Computed values

Boltzmann equation in PET-MAD, on a structure that the potential relaxed and DFT didn't predicts that Mg2ZnAs2 (I41/acd) (temperature: 300) has a mean lattice thermal conductivity κ_L at 300 K (BTE, machine learning potential) of 0.92 W/m·K, a highest principal lattice thermal conductivity at 300 K from the Peierls–Boltzmann equation with a machine-learned force field of 0.98 W/m·K, a lowest directional lattice thermal conductivity at 300 K from the Boltzmann transport equation with a machine-learning interatomic potential of 0.80 W/m·K, a κ_L,max/κ_L,min at 300 K (MLIP, BTE) of 1.22, a mean lattice contribution to the thermal conductivity at 300 K with all elements monoisotopic (Boltzmann equation, machine-learnt potential) of 0.92 W/m·K and a MLIP-BTE average phonon linewidth normalized by frequency at 300 K of 3.88 %.
r2SCAN predicts that Mg4RhPt6Si6 (Im-3m) has an E_form of -0.83 eV/atom.
AMSET (on r2SCAN's bands) gives rhombohedral tetraaluminium tricarbide (wavelength: 250, thickness: 2000, diameter: 50, bias: 3, gap: HSE06, bands: semilocal) an electron mobility in the photodiode of 403.7 cm² V⁻¹ s⁻¹ and a hole drift mobility in the photodiode of 33.2 cm² V⁻¹ s⁻¹.
PBEsol gives Pt2CuAl4 (R-3m) a V/N of 15.1 Å³/atom.
r2SCAN predicts that W2ReB2C2 (P63mc) has a density of 14.43 g/cm^3, a formation energy with respect to competing phases of 69 meV atom⁻¹, a cohesive energy of 7.53 eV/atom and a density of states at the Fermi level of 0.26 per eV per atom.
r2SCAN+rVV10 gives Li2CeP2 (P-3m1) a shear elastic modulus of 38 GPa and a Young modulus of 93 GPa.
r2SCAN predicts that BeAlBS4 (I-4) has a density of 2.45 g/cm^3, a formation energy with respect to competing phases of 30 meV atom⁻¹ and a cohesive energy of 4.56 eV/atom.
r2SCAN predicts that V2P2O7 (C2/c) has a theoretical smallest direct gap of 2.75 eV.
r2SCAN gives ZnIn3N4 (P-43m) an E_form of 0.10 eV/atom.
HSE06 gives Li2Nb4O11 (R-3c) a V/N of 11.9 Å³/atom.
r2SCAN gives Lu6TcO12 (R-3) (remark: the magnetic order is undecided) a largest atomic magnetic moment of 0.58 μ_B, a J_s of 0.05 T and an energy of the lowest non-ferromagnetic order relative to the ferromagnetic state of -1 meV per magnetic atom.
HSE06 predicts that MgWC2 (P63/mmc) (no spin) has a V/N of 11.2 Å³/atom.
r2SCAN gives Mo2Be2C3 (P63/mmc) a shear elastic modulus of 247 GPa and a Young modulus of 583 GPa.
r2SCAN+rVV10 gives Ta2WSb (P42/mmc) a net spin moment of 0.00 μB/atom.
DD-r2SCANH with spin-orbit coupling predicts that FeHfTe (F-43m) has an offset of the lowest direct gap above the band gap computed with DD-r²SCANH of 0.53 eV.
HSE06+D3 predicts that CeOBr2 (P63/mmc) has a theoretical smallest direct gap of 2.13 eV, a theoretical energy gap including spin-orbit interaction of 1.77 eV, a density of 5.88 g/cm^3 and a formation energy with respect to competing phases of 82 meV atom⁻¹.